DFT results

crystal  space group  theory  average plasma frequency ωp [eV]
intermetallic CsPt₃TlPb₃  #166  r2SCAN, from the Fermi surface  2.72